Calculated properties

ScRhSi3 [Cmmm] by HSE06 -> density of states within about 0.4 eV of the Fermi level 0.315 states/eV per atom